First-principles data

CaReO3 in R-3c, #167 by DFT-r2SCAN → formation energy -2.29 eV atom⁻¹
B6P in Pmna by DFT-r2SCAN → atomic volume 9.0 Å³ per atom
Li2AlMoO4 in R-3m by r2SCAN+U → formation energy -2.43 eV atom⁻¹
AlGeBi in I4/mmm, #139 by r2SCAN+rVV10 → atomic volume 24.5 Å³ per atom
Cu2CrVO4 in P2/m, #10, (100)-oriented surface by DFT-r2SCAN → specific surface energy 1.02 J/m^2
FeRh2Al3 in P4/mmm, #123 by DFT-r2SCAN → K0 161 GPa
Sn4Sb3 in R-3m, #166 by r2SCAN+rVV10 → magnetization M 0.00 Bohr magnetons per atom
Rh2GeS5 in P-1, #2 by r2SCAN+rVV10 → formation energy -0.47 eV atom⁻¹